C9H6FNO3S in P-1 by rVV10 → harmonic average of the effective mass of holes over crystal directions 3.370 m_0
HgZn3S4 in P3m1, -1% biaxial strain in the (0001) plane by Stillinger-Weber (force field) → cell volume per atom 20.9 Å^3/atom
AuRh3 in Cmmm, no. 65 by r2SCAN → E_form 0.18 eV atom⁻¹
CdO4Sn3 in I4mm, no. 107 by LDA → E_form -1.47 eV atom⁻¹
LaMnNSi in P4/nmm, no. 129, ferromagnetic (001) sheets with alternating magnetization by HSE06 → magnetic moment per atom 0.00 μB per atom
InNSc2 in R-3m, no. 166 by GAM → cell volume per atom 17.7 Å^3/atom
Co2Ge3Pt5Si5 in R3m, no. 160 by PET-OMat-S (machine-learned potential) (remark: without LO-TO splitting) → highest-frequency Γ mode without LO–TO splitting 372 cm-1
Fe5Ga4Si in P4/mmm, no. 123 by HSE06 → electronic density of states near the Fermi level (within about 0.2 eV) 0.351 states/eV per atom, spin polarization near the Fermi level -32.13 %, largest on-site spin moment 2.728 Bohr magnetons
Ba2FeO5 in I4mm, no. 107, 120° spiral magnetic order by PBEsol → largest on-site spin moment 1.519 Bohr magnetons, energy referenced to the calculation started from parallel spins -0.662 meV per Fe atom
Pb4S2SnTe3 in I4mm, no. 107, under biaxial strain of -1.6% in the (001) plane by PBEsol → strain energy per atom 6.875 meV per atom, average of the two in-plane principal stresses (tension taken as positive) -2.361 GPa
Pb2ZnO2Cl2 in C2/m, +3% biaxial strain in the (001) plane by DD-RSH-CAM → calculated bandgap 4.08 eV
AgC2Li in P-6m2, no. 187, under biaxial strain of -3% in the (0001) plane by PBEsol → cell volume per atom 15.2 Å^3/atom
CsInMo2O8 in P-3m1, no. 164 by HSE06 → calculated Eg^dir 5.872 eV
Sr2AsI in R-3m by r2SCAN → incompressibility 29 GPa
ordered ZnS0.625Se0.25Te0.125 in P3m1, no. 156, under biaxial strain of +0.75% in the (0001) plane by PBEsol → median optical transition energy 5.470 eV, strain energy per atom 0.770 meV per atom, average of the two in-plane principal stresses (tension taken as positive) 1.039 GPa
GaGe2Ru3 in P6/mmm, no. 191 by HSE06 → calculated bandgap 0.00 eV
ZrCrSi4C6 in Pmm2 by r2SCAN → lattice constant a 3.157 angstrom, lattice parameter b 3.168 angstrom, c-axis length 13.70 angstrom, crystal density 3.972 g/cm^3, average distance from each atom to its closest neighbor 1.923 angstrom, shortest center-to-vertex distance in the Cr coordination polyhedron 1.911 angstrom
BaCu3O5Sr in Pm, no. 6 by r2SCAN → lattice constant a 3.948 angstrom, lattice parameter b 3.664 angstrom, c-axis length 9.964 angstrom, crystal density 5.825 g/cm^3, average distance from each atom to its closest neighbor 2.063 angstrom
MgLa2N in P63/mmc, on the lattice of MgSc2N by r2SCAN → average distance from each atom to its closest neighbor 2.554 angstrom, mean distance between the lanthanum site and the 3 closest atoms 2.369 angstrom
B4Rh2Ta in Immm, no. 71 by r2SCAN → incompressibility 315 GPa
O5PV in P42/mbc, no. 135, [001] axis strained uniaxially by +1% by GW (G₀W₀@r2SCAN) → calculated bandgap 3.95 eV
HfPtS6Sn in P312, no. 149 by rSCAN → calculated bandgap 1.62 eV
Fe6NO in R-3, no. 148 by PET-OMat-S (machine-learned potential) → elastic constant C44 27.75 GPa, Voigt-Reuss-Hill Poisson ratio ν_VRH 0.325, aggregate compressional wave velocity VP 4.461 km s⁻¹, transverse elastic wave velocity in the polycrystal 2.273 km s⁻¹, Debye temperature from elastic constants 320.5 K
Al5HfNi2 in I4/mmm, no. 139 by HSE06 → electronic density of states near the Fermi level (within about 0.2 eV) 0.219 states/eV per atom